According to PBEsol, SrRuIrO6 (space group P312) has a net magnetization of 0.11 μ_B/atom.

At the PBEsol level, S substituting for Br in K3F2Br (space group Immm) (1 in 5) shows a total magnetic moment per cell of 1 μB and a largest on-site spin moment of 0.859 μB.